Simulation summary

[MACE-MPA-0 (machine-learned potential)] Zr-In compound Zr₄In₃ (space group P6/mmm): bulk modulus = 90 GPa